Simulation summary

## Ni2HfSb (P6_3/mmc, no. 194)
r²SCAN results
mean screening shift of Ni 2p3/2: -0.07 eV

## SrNi2Sb2 (I4/mmm)
r²SCAN results
mean screening shift of Ni 2p3/2: -0.05 eV